Simulation summary

Q: What does r2SCAN give for a Ga atom (bonded to 4 O; 2.96 Å from the defect) at interstitial H (charge -1; as a hydroxyl; nearest metals Ga at 2.5 Å, Zn at 2.6 Å, Ga at 2.7 Å, Zn at 2.7 Å and Zn at 2.9 Å) in amorphous ternary oxide containing gallium and zinc in a mole ratio of 2 to 1 (remark: such values missed their lab check; a learned potential made the glass; metals trap two of the electrons; includes a lasting rearrangement of the glass)?
A: The quadrupole coupling C_Q of ⁷¹Ga is 20.9 MHz and the field-gradient asymmetry η is 0.57.